First-principles data

formula	system	theory	remark	Co 2p3/2 binding energy shift relative to the substrate peak [eV]
clean Co(0001)	surface Co atom (bonded to 9 Co, and to Br of the adsorbate; level with the adsorbate-free surface's top heavy atom; one of 6 alike) beside intact adsorbed HfBr4, adsorption density 1.19 nm⁻²	PBEsol ΔSCF on r2SCAN+rVV10 geometries	its lab check passed, but had no case like this; about the mean of a spin-split line	-0.21